DFT results

Q: What does harmonic transition-state theory on optB88-vdW//rev-vdW-DF2 give for the reaction OH* → H* + O* on Ir(211) precovered with 9.1 O per nm² (1.09 nm² cell) (remark: the same calculation in rev-vdW-DF2 missed its lab check on clean surfaces' barriers; the layer rearranges into a higher form than its reference, and a lower one may exist; the layer has a lower arrangement that the search missed; the search may have missed a lower arrangement of the layer)?
A: The decadic logarithm of the forward rate coefficient in s⁻¹ at 200 °C is 0.4, the decadic logarithm of the forward rate coefficient in s⁻¹ at 300 °C is 2.6 and the decadic logarithm of the forward rate coefficient in s⁻¹ at 400 °C is 4.1.

Task: estimate the harmonic transition-state theory on r2SCAN+rVV10//rev-vdW-DF2 result for the reaction Al(CH3CH(CH2)CH3)2(hfac)* → Al(CH3CH(CH2)CH3)(hfac)* + CH3CH(CH2)CH3* on Al/Cu-terminated θ-CuAl2(101) (hfac: hexafluoroacetylacetonate) (remark: the same calculation in rev-vdW-DF2 missed its lab check on barriers; the surface itself rearranges; the barrier may be far too high, as the top wasn't joined to the reactant; no saddle, as the path falls straight to the products; further bonds break past the saddle).
Answer: decadic logarithm of the forward rate coefficient in s⁻¹ at 200 °C 9.9, decadic logarithm of the forward rate coefficient in s⁻¹ at 300 °C 10.5 and decadic logarithm of the forward rate coefficient in s⁻¹ at 400 °C 10.8

Task: estimate the harmonic transition-state theory on RPBE//rev-vdW-DF2 result for the reaction Ru(C6H6)(chd)* + O* → Ru(chd)* + cyclo[CH(O)CHCHCHCHCH]* on Ru(10-15) (chd: 1,3-cyclohexadiene) (remark: an adsorbate's ring lies on the surface, and has nearly left its metal; an earlier saddle may be higher).
Answer: log₁₀(k_1/s⁻¹), forward step, per site with θ = 1 for each adsorbed reactant, T = 200 °C -9.9, log₁₀(k_1/s⁻¹), forward step, per site with θ = 1 for each adsorbed reactant, T = 300 °C -5.8 and log₁₀(k_1/s⁻¹), forward step, per site with θ = 1 for each adsorbed reactant, T = 400 °C -3.0

Task: estimate the harmonic transition-state theory on RPBE//rev-vdW-DF2 result for SiH3Cl(ads) → SiH3(ads) + Cl(ads) on Si-terminated tetragonal WSi2(112), N(CH3)2-precovered at 4.0 nm⁻² (lateral cell area: 1.24 nm²) (remark: the barrier may be too high, as the path starts above the reactants' lowest state; the reactant is unbound in this method, so this means little).
Answer: decadic logarithm of the forward rate coefficient in s⁻¹ at 200 °C -15.7, decadic logarithm of the forward rate coefficient in s⁻¹ at 300 °C -11.0 and decadic logarithm of the forward rate coefficient in s⁻¹ at 400 °C -7.7

Q: What does harmonic transition-state theory on RPBE//rev-vdW-DF2 give for the reaction SiH3CH3* → CH3* + SiH3* on Ni/Si-terminated NiSi(111) precovered with 1.9 (EtCp) per nm² (lateral cell area: 1.54 nm²) (remark: only an estimate, as no saddle converged; the reactant is unbound in this method, so this means little)?
A: The decadic logarithm of the forward rate coefficient in s⁻¹ at 200 °C is 0.1, the decadic logarithm of the forward rate coefficient in s⁻¹ at 300 °C is 2.1 and the decadic logarithm of the forward rate coefficient in s⁻¹ at 400 °C is 3.5.

Q: What does harmonic transition-state theory on RPBE//rev-vdW-DF2 give for the reaction Ni(iPr-amd)2* → Ni(iPr-amd)* + iPr-amd* on Al/Ni-terminated NiAl(110) precovered with 0.6 iPr-amd per nm² (1.64 nm² cell, iPr-amd: N,N'-diisopropylacetamidinate) (remark: the layer rearranges into a higher form than its reference, and a lower one may exist; the barrier may be far too high, as the path may not begin at the reactant's lowest pose; the barrier may be far too high, as the top wasn't joined to the reactant; no saddle, as the path falls straight to the products; may be too fast, as any rise to the separated fragments isn't counted; the reactant is unbound in this method, so this means little)?
A: The decadic logarithm of the forward rate coefficient in s⁻¹ at 200 °C is 0.3, the decadic logarithm of the forward rate coefficient in s⁻¹ at 300 °C is 2.3 and the decadic logarithm of the forward rate coefficient in s⁻¹ at 400 °C is 3.8.

Q: What does harmonic transition-state theory on RPBE//rev-vdW-DF2 give for the dissociation of adsorbed CH3CH(CH3)NCHCHNC(CH3)CH3 into adsorbed CH3C(CH3)NCHCH and CH3CH(CH3)N on the Al-terminated Ni2Al3(10-11) surface?
A: The decadic logarithm of the forward rate coefficient in s⁻¹ at 200 °C is 1.8, the decadic logarithm of the forward rate coefficient in s⁻¹ at 300 °C is 3.8, the decadic logarithm of the forward rate coefficient in s⁻¹ at 400 °C is 5.2 and the lg(k_rev/s⁻¹) at 300 °C, site-normalised, unit coverages is -2.2.

Task: estimate the harmonic transition-state theory on RPBE//rev-vdW-DF2 result for the surface step Si2H6* + Br* → SiH3SiH2* + HBr* on Si-terminated tetragonal MoSi2(112) with 6.5 Br per nm² already adsorbed (lateral cell area: 1.24 nm²) (remark: the surface itself rearranges; the layer has a lower arrangement that the search missed; the barrier may be too high, as the path starts above the reactants' lowest state; the layer rearranges into a higher form than its reference, and a lower one may exist).
Answer: log₁₀(k_1/s⁻¹), forward step, per site with θ = 1 for each adsorbed reactant, T = 200 °C -16.7, log₁₀(k_1/s⁻¹), forward step, per site with θ = 1 for each adsorbed reactant, T = 300 °C -11.7 and log₁₀(k_1/s⁻¹), forward step, per site with θ = 1 for each adsorbed reactant, T = 400 °C -8.1

Q: What does harmonic transition-state theory on r2SCAN+rVV10//rev-vdW-DF2 give for the reaction HI* → H* + I* on Rh(111) precovered with 2.5 Me-amd per nm² (1.57 nm² cell, Me-amd: N,N'-dimethylacetamidinate) (remark: the same calculation in rev-vdW-DF2 missed its lab check on clean surfaces' barriers; the saddle is mainly another motion than the bond's breaking; the slab's lower magnetic state isn't used)?
A: The decadic logarithm of the forward rate coefficient in s⁻¹ at 200 °C is 12.4, the decadic logarithm of the forward rate coefficient in s⁻¹ at 300 °C is 12.4, the decadic logarithm of the forward rate coefficient in s⁻¹ at 400 °C is 12.5 and the lg(k_rev/s⁻¹) at 300 °C, site-normalised, unit coverages is -6.7.

Task: estimate the harmonic transition-state theory on RPBE//rev-vdW-DF2 result for *Co(CO)3(NO) decomposition to *Co(CO)3 + *NO over the Si-terminated (111) facet of CoSi2 already covered by 5.4 I adatoms per nm² (lateral cell area: 1.12 nm²) (remark: only an estimate, as no saddle converged; may be too fast, as any rise to the separated fragments isn't counted; the reactant is unbound in this method, so this means little).
Answer: decadic logarithm of the forward rate coefficient in s⁻¹ at 200 °C -13.4, decadic logarithm of the forward rate coefficient in s⁻¹ at 300 °C -9.1 and decadic logarithm of the forward rate coefficient in s⁻¹ at 400 °C -6.0

Task: estimate the harmonic transition-state theory on optB88-vdW//rev-vdW-DF2 result for the dissociation of adsorbed HCOOH to adsorbed HCOO and H on Mo(110) with 2.3 preadsorbed acetylacetonate ligands per nm² (1.75 nm² cell, acac: acetylacetonate) (remark: the same calculation in rev-vdW-DF2 missed its lab check on clean surfaces' barriers; the layer has a lower arrangement that the search missed).
Answer: decadic logarithm of the forward rate coefficient in s⁻¹ at 200 °C 8.1, decadic logarithm of the forward rate coefficient in s⁻¹ at 300 °C 9.0, decadic logarithm of the forward rate coefficient in s⁻¹ at 400 °C 9.6 and lg(k_rev/s⁻¹) at 300 °C, site-normalised, unit coverages 0.6

Q: What does harmonic transition-state theory on rev-vdW-DF2 give for the reaction EtCpH* → (EtCp)* + H* on Al/Ru-terminated RuAl(110) (EtCpH: 1-ethylcyclopentadiene) (remark: this method missed its lab check on barriers)?
A: The decadic logarithm of the forward rate coefficient in s⁻¹ at 200 °C is 9.0, the decadic logarithm of the forward rate coefficient in s⁻¹ at 300 °C is 9.7, the decadic logarithm of the forward rate coefficient in s⁻¹ at 400 °C is 10.1, the lg(k_rev/s⁻¹) at 300 °C, site-normalised, unit coverages is 5.1 and the common logarithm of the reaction probability per molecule striking the surface from the gas at 300 °C is 0.0.

Task: estimate the harmonic transition-state theory on r2SCAN+rVV10//rev-vdW-DF2 result for the reaction Si3H8* + Cl* → SiH3SiH2SiH2* + HCl* on Si-terminated PtSi(011) (axes b < a < c) precovered with 6.3 Cl per nm² (lateral cell area: 1.58 nm²) (remark: the same calculation in rev-vdW-DF2 missed its lab check on clean surfaces' barriers; the layer rearranges into a higher form than its reference, and a lower one may exist).
Answer: log₁₀(k_1/s⁻¹), forward step, per site with θ = 1 for each adsorbed reactant, T = 200 °C -5.2, log₁₀(k_1/s⁻¹), forward step, per site with θ = 1 for each adsorbed reactant, T = 300 °C -2.3 and log₁₀(k_1/s⁻¹), forward step, per site with θ = 1 for each adsorbed reactant, T = 400 °C -0.3

Task: estimate the harmonic transition-state theory on RPBE//rev-vdW-DF2 result for the surface reaction CH3O* → CH3* + O* over η2-CuAl(001) (Al/Cu termination, b < c < a setting).
Answer: decadic logarithm of the forward rate coefficient in s⁻¹ at 200 °C -0.5, decadic logarithm of the forward rate coefficient in s⁻¹ at 300 °C 2.2, decadic logarithm of the forward rate coefficient in s⁻¹ at 400 °C 4.1 and lg(k_rev/s⁻¹) at 300 °C, site-normalised, unit coverages -6.8

Task: estimate the harmonic transition-state theory on rev-vdW-DF2 result for the reaction Ti(N(CH3)2)2Cl2* + SiH3* → Ti(N(CH3)2)2Cl* + SiH3Cl* on Si/Ti-terminated Ti5Si3(0001) (remark: this method missed its lab check on barriers; the program warned about an electronic state; the barrier may be too low, as DFT didn't follow the whole path; the barrier may be far too high, as the path may not begin at the reactant's lowest pose).
Answer: log₁₀(k_1/s⁻¹), forward step, per site with θ = 1 for each adsorbed reactant, T = 200 °C 3.2, log₁₀(k_1/s⁻¹), forward step, per site with θ = 1 for each adsorbed reactant, T = 300 °C 4.9, log₁₀(k_1/s⁻¹), forward step, per site with θ = 1 for each adsorbed reactant, T = 400 °C 6.1 and lg(k_rev/s⁻¹) at 300 °C, site-normalised, unit coverages 5.2

Q: What does harmonic transition-state theory on r2SCAN+rVV10//rev-vdW-DF2 give for the surface reaction TiF4* + SiCl3* → TiF3* + SiCl3F* on an Si/Ti-terminated (131) slab of the C54 polymorph of TiSi2 (axes a < b < c) (remark: the same calculation in rev-vdW-DF2 missed its lab check on barriers; further bonds break past the saddle)?
A: The log₁₀(k_1/s⁻¹), forward step, per site with θ = 1 for each adsorbed reactant, T = 200 °C is -1.7, the log₁₀(k_1/s⁻¹), forward step, per site with θ = 1 for each adsorbed reactant, T = 300 °C is 0.8, the log₁₀(k_1/s⁻¹), forward step, per site with θ = 1 for each adsorbed reactant, T = 400 °C is 2.5 and the lg(k_rev/s⁻¹) at 300 °C, site-normalised, unit coverages is 10.0.

Q: What does harmonic transition-state theory on r2SCAN+rVV10//rev-vdW-DF2 give for the reaction Ti(CH3)Cl3* → Ti(CH3)Cl2* + Cl* on Al-terminated Al3Ti(110) precovered with 3.6 CH3CH(CH2)CH3 per nm² (1.4 nm² cell) (remark: the same calculation in rev-vdW-DF2 missed its lab check on clean surfaces' barriers; the barrier may be too high, as the path starts above the reactants' lowest state; DFT didn't follow the whole path; may be too fast, as any rise to the separated fragments isn't counted)?
A: The decadic logarithm of the forward rate coefficient in s⁻¹ at 200 °C is 0.7, the decadic logarithm of the forward rate coefficient in s⁻¹ at 300 °C is 2.6, the decadic logarithm of the forward rate coefficient in s⁻¹ at 400 °C is 3.9 and the base-10 logarithm of the reaction probability per incident gas molecule at 300 °C, if not blocked by the layer is -9.2.